First-principles data

ScRh2Pt in No. 123, Sc-site Zr, 1 of 8 replaced by hybrid DFT (HSE06) (remark: doubtful: it includes the strain energy of another functional's geometry) → ΔE_sub -0.4 eV
TiNbMoAl in No. 99, Al-site Hg, 1 of 8 replaced by TM (remark: doubtful: it includes the strain energy of another functional's geometry) → ΔE_sub 1.0 eV
ordered TaW0.5Mo0.5Se4 in No. 156, Se-site I (site 1 of 8), 1 of 24 replaced by MS1 (remark: doubtful: it includes the strain energy of another functional's geometry) → ΔE_sub 0.4 eV
Sc8GeAs5 in No. 82, As-site P (site 1 of 2), 1 of 10 replaced by SCAN+rVV10 (remark: doubtful: it includes the strain energy of another functional's geometry) → ΔE_sub -0.3 eV
ordered GaTe0.5S0.5 in No. 8, Ga-site Zn (site 1 of 6), 1 of 18 replaced by r²SCAN+D3(BJ) → ΔE_sub 0.6 eV
Ag3BiSe4 in No. 31, Se-site Cl (site 1 of 3), 1 of 16 replaced by DFT (r2SCAN) → ΔE_sub -1.4 eV
La4GaSn3 in No. 25, Ga-site Zn, 1 of 4 replaced by DFT (r2SCAN) → ΔE_sub 0.8 eV
Hf2Pt9Zn in No. 123, Pt-site Cu (site 2 of 4), 1 of 18 replaced by DFT-PBEsol → ΔE_sub 0.7 eV
ordered Ge0.5Si5.5C in No. 160, C-site P (site 1 of 2), 1 of 6 replaced by r²SCAN+D3(BJ)-ATM → ΔE_sub -2.0 eV
TaMnIr2 in No. 123, Ta-site Pb, 1 of 8 replaced by DFT-PBEsol → ΔE_sub 3.2 eV
orthorhombic AgAlO2, Ag-site Ta, 1 of 8 replaced by hybrid DFT (HSE06) (remark: doubtful: it includes the strain energy of another functional's geometry) → ΔE_sub 1.3 eV
LaZn3In in No. 12, Zn-site Ga (4-fold site), 1 of 18 replaced by vdW-DF2 (remark: doubtful: it includes the strain energy of another functional's geometry) → ΔE_sub -0.1 eV